At the DFT-PBEsol level, La3FeAl2O9 in Cmmm (+4.5% biaxial strain in the (001) plane, other dimensions held) (remark: doubtful) shows an E_strained − E_unstrained of 44.07 meV/atom.
At the PET-OMAD-S (machine-learned potential) level, cubic cesium tin bromide in Pm-3m ((110) plane strained biaxially by +1%, remaining dimensions unchanged) shows an E_strained − E_unstrained of 1.125 meV/atom and a mean in-plane stress σ_∥ (positive = tensile) of 0.466 GPa.
At the DFT-PBE level, LaLuSi2O7 in C2 (+4.5% shear strain between [100] and [010]) shows an E_strained − E_unstrained of 3.593 meV/atom and a shearing stress of 1.852 GPa.
At the GFN1-xTB (tight binding) level, cubic In2PAs in F-43m (-1.6% (001) biaxial strain) shows an E_strained − E_unstrained of 2.628 meV/atom and a mean in-plane stress σ_∥ (positive = tensile) of -0.982 GPa.
According to DFT (LDA), orthorhombic CdZnSn4O10 in Amm2 ((010) plane strained biaxially by +2%, remaining dimensions unchanged) has an E_strained − E_unstrained of 11.43 meV/atom and a mean in-plane stress σ_∥ (positive = tensile) of 6.622 GPa.
At the DFT-PBE level, hexagonal Ti3SeS2 in P-6m2 (+1% [0001] uniaxial strain) shows an E_strained − E_unstrained of 1.113 meV/atom and a uniaxial stress (+ tensile, − compressive) of 2.439 GPa.
At the SCAN level, tetragonal CdMg4O5 in I-4m2 (-0.8% (001) biaxial strain) shows an E_strained − E_unstrained of 0.496 meV/atom and a mean in-plane stress σ_∥ (positive = tensile) of -0.695 GPa.
At the PET-OMAD-S (machine-learned potential) level, monoclinic Pt3Cd3Sn2 in Pm (+1% [001] uniaxial strain) shows an E_strained − E_unstrained of 0.131 meV/atom and a uniaxial stress (+ tensile, − compressive) of 0.165 GPa.
According to PET-OMAD-S (machine-learned potential), In2Ga5As7 in R3m (+2% biaxial strain in the (0001) plane, other dimensions held) has an E_strained − E_unstrained of 8.091 meV/atom and a mean in-plane stress σ_∥ (positive = tensile) of 2.587 GPa.
At the GFN1-xTB (tight binding) level, monoclinic InAl5P6 in Cm (-2% [010] uniaxial strain) shows an E_strained − E_unstrained of 2.685 meV/atom and a uniaxial stress (+ tensile, − compressive) of -1.954 GPa.
According to DFT-PBEsol, tetragonal Hf2ZrTiO8 in P-42m (-1.5% (001) biaxial strain) has an E_strained − E_unstrained of 6.926 meV/atom and a mean in-plane stress σ_∥ (positive = tensile) of -7.098 GPa.
At the DFT-PBEsol level, trigonal Na2PdC2 in P-3m1 (-2% (0001) biaxial strain) shows an E_strained − E_unstrained of 3.326 meV/atom and a mean in-plane stress σ_∥ (positive = tensile) of -1.473 GPa.
According to DFT-r2SCAN, delafossite copper indium oxide (-2% [0001] uniaxial strain) has an E_strained − E_unstrained of 4.493 meV/atom and a uniaxial stress (+ tensile, − compressive) of -5.143 GPa.
At the MACE-MPA-0 (machine-learned potential) level, rhombohedral Na3SbSeS3 in R3m ((0001) plane strained biaxially by -2.25%, remaining dimensions unchanged) shows an E_strained − E_unstrained of 3.678 meV/atom and a mean in-plane stress σ_∥ (positive = tensile) of -1.107 GPa.
At the Stillinger-Weber (force field) level, wurtzite cadmium sulfide in P6_3mc (-2.4% (0001) biaxial strain) shows an E_strained − E_unstrained of 12.89 meV/atom and a mean in-plane stress σ_∥ (positive = tensile) of -3.588 GPa.
At the PBE+D3(BJ) level, cubic La4BiSb3 in Pm-3m (-2.25% [001] uniaxial strain) shows an E_strained − E_unstrained of 7.819 meV/atom and a uniaxial stress (+ tensile, − compressive) of -3.553 GPa.